Computed values

Ba$_{6}$IrAu [C2] / r²SCAN / formation energy per atom: -0.36 eV atom⁻¹
Sc$_{2}$AsS [R-3m], spin-orbit: if heavy / r²SCAN / electrical resistivity due to phonon scattering at 300 K in the direction of highest conductivity (r²SCAN plus any spin-orbit coupling correction): 17.14 μΩ-cm / resistivity anisotropy ρ$_{max}$/ρ$_{min}$ (r2SCAN, with any spin-orbit correction): 1.10 / electron-phonon resistivity at 77 K in the Ziman approximation: 1.93 μΩ-cm / temperature coefficient of the phonon-limited resistivity at 300 K (r2SCAN, with any spin-orbit correction): 0.384 % per K / electron transport relaxation time τ$_{tr}$ at 300 K (Drude model, r2SCAN, incl. any SOC correction): 11.0 fs / plasma frequency (r2SCAN, with any SOC correction): 4.93 eV
KCuS [Cmcm] / the Bethe-Salpeter equation (on r²SCAN's bands) / BSE binding energy of the lowest singlet exciton: 0.713 eV / first bright exciton energy above S$_{1}$: 0.000 meV / energy of the first non-dark singlet exciton relative to the lowest singlet: 0.000 meV / first bright exciton's total oscillator strength: 3.28 per nm³ / oscillator strength of the first bright exciton along its strongest polarization direction: 9.8 per nm³ / ΔE$_{ST}$: 82.8 meV
Pt$_{3}$HfS$_{8}$ [P-3m1] / r²SCAN+rVV10 / volume per atom: 20.0 A^3/atom
SrW$_{2}$O$_{6}$ [C2/m] / r²SCAN+U, with HSE06's ε∞ / highest zone-centre phonon wavenumber with the longitudinal-optical (LO) correction: 772 cm-1 / static birefringence: 1.32
WMoS8 [P1] / vdW-DF-cx / theoretical density: 3.90 g cm⁻³ / ΔE vs. competing phases: 21 meV per atom
AgGeSbSe3 [P21/c] / r²SCAN / calculated energy band gap: 1.10 eV
InBr3 [R-3m], temperature: 300 / Boltzmann equation in PET-MAD, on a structure that the potential relaxed and DFT didn't / κ$_{C}$/(κ$_{P}$ + κ$_{C}$) at 300 K (phonon BTE, ML potential): 15.82 % / MLIP-BTE ratio of four-phonon to total scattering for heat-conducting modes at T = 300 K: 13.4 % / Λ at κ$_{cum}$/κ$_{L}$ = 0.5 (MLP-based phonon BTE, 300 K): 28.5 nm / κ$_{L}$ along a at 300 K (MLIP, BTE): 0.55 W m⁻¹ K⁻¹ / b-axis lattice thermal conductivity at 300 K (machine-learned interatomic potential, phonon BTE): 0.55 W m⁻¹ K⁻¹ / lattice thermal conductivity along the c axis at 300 K (BTE, MLIP): 1.34 W m⁻¹ K⁻¹